First-principles data

Formula	System	Theory	Result
third intermediate in the aqueous oxidation of the Si-H bond of SiH(NH2)2-H (a cluster model of hydrogen-rich nitride or polysilazane) by H2O2	3 further explicit waters, etchant at 1 mol/L, multistep oxidation; at this point: adduct	ωB97M-V/SMD//B3LYP-D4	Wiberg bond index of the Si–H bond to the leaving group 0.78; IAO partial charge of the central Si 1.28 e; charge of the departing H atom in the intrinsic atomic orbital basis -0.26 e
the first transition state in the aqueous oxidation of the Si-H bond of Si(OH)-H on an edge of a ten-atom cage cut from silicon and capped with H, as on a (100) face (a cluster model of silicon) by ClO⁻	3 further explicit waters, etchant at 1 mol/L, multistep oxidation; at this point: Si-O forms	ωB97M-V/SMD//B3LYP-D4	Wiberg bond index of the Si–H bond to the leaving group 0.90; IAO partial charge of the central Si 0.78 e; charge of the departing H atom in the intrinsic atomic orbital basis -0.16 e; Wiberg index for the partially formed Si-O bond 0.32
first transition state in the aqueous oxidation of the Si-H bond of Si(OH)-H on an edge of a ten-atom cage cut from silicon and capped with H, as on a (100) face (a cluster model of silicon) by H2O2 with HCl	3 further explicit waters, etchant at 1 mol/L, its parts already together, multistep oxidation; at this point: Si-O forms and H transfer	ωB97M-V/SMD//B3LYP-D4	Wiberg bond index of the Si–H bond to the leaving group 0.93; IAO partial charge of the central Si 0.64 e; charge of the departing H atom in the intrinsic atomic orbital basis -0.11 e; Wiberg index for the partially formed Si-O bond 0.14
second transition state in the aqueous cleavage of the Si-H bond of SiF3-H by OH⁻ with N(CH3)4⁺	3 further explicit waters, etchant at 1 mol/L, its parts already together, associative path; at this point: Si-O forms	ωB97M-V/SMD//B3LYP-D4	Wiberg bond index of the Si–H bond to the leaving group 0.79; IAO partial charge of the central Si 1.75 e; charge of the departing H atom in the intrinsic atomic orbital basis -0.29 e; Wiberg index for the partially formed Si-O bond 0.06
the first intermediate in the aqueous cleavage of the Si-H bond of SiH(GeH3)(OH)-H (a cluster model of SiGe) by F⁻	3 further explicit waters, etchant at 1 mol/L, associative path; at this point: adduct	ωB97M-V/SMD//B3LYP-D4	Wiberg bond index of the Si–H bond to the leaving group 0.90; IAO partial charge of the central Si 0.96 e; charge of the departing H atom in the intrinsic atomic orbital basis -0.20 e; bond order (Wiberg) of the new Si–F linkage 0.36
the second intermediate in the aqueous cleavage of the Si-H bond of SiH(NH2)2-H (a cluster model of hydrogen-rich nitride or polysilazane) by HF	3 further explicit waters, etchant at 1 mol/L, associative path; at this point: adduct	ωB97M-V/SMD//B3LYP-D4	Wiberg bond index of the Si–H bond to the leaving group 0.76; IAO partial charge of the central Si 1.34 e; charge of the departing H atom in the intrinsic atomic orbital basis -0.30 e
second transition state in the aqueous cleavage of the Si-H bond of SiH2(SiH3)-H (a cluster model of silicon) by water (helped by NH3)	3 further explicit waters, etchant at 1 mol/L, associative path; at this point: Si-N forms, Si-H breaks and H transfer	ωB97M-V/SMD//B3LYP-D4	Wiberg bond index of the Si–H bond to the leaving group 0.28; IAO partial charge of the central Si 0.74 e; charge of the departing H atom in the intrinsic atomic orbital basis -0.28 e; Wiberg index for the partially formed Si-N bond 0.03
second transition state in the aqueous oxidation of the Si-H bond of Si(SiH3)2F-H (a cluster model of silicon) by H2O2 with HCl	3 further explicit waters, etchant at 1 mol/L, its parts already together, multistep oxidation; at this point: H-O forms, Si-H breaks and O-O breaks	ωB97M-V/SMD//B3LYP-D4	Wiberg bond index of the Si–H bond to the leaving group 0.66; IAO partial charge of the central Si 0.85 e; charge of the departing H atom in the intrinsic atomic orbital basis -0.09 e
the intermediate in the aqueous cleavage of the Si-H bond of Si(SiH3)3-H (a cluster model of silicon) by F⁻	4 further explicit waters, etchant at 1 mol/L, associative path; at this point: adduct	ωB97M-V/SMD//B3LYP-D4	Wiberg bond index of the Si–H bond to the leaving group 0.92; IAO partial charge of the central Si 0.28 e; charge of the departing H atom in the intrinsic atomic orbital basis -0.14 e; bond order (Wiberg) of the new Si–F linkage 0.21
intermediate in the aqueous cleavage of the Si-H bond of Si-H on the dimer of a nine-atom cage cut from Si(100) and capped with H (a cluster model of silicon) by HF2⁻ with NH4⁺	3 further explicit waters, etchant at 1 mol/L, its parts already together, associative path; at this point: adduct	ωB97M-V/SMD//B3LYP-D4	Wiberg bond index of the Si–H bond to the leaving group 0.91; IAO partial charge of the central Si 0.32 e; charge of the departing H atom in the intrinsic atomic orbital basis -0.13 e; bond order (Wiberg) of the new Si–F linkage 0.21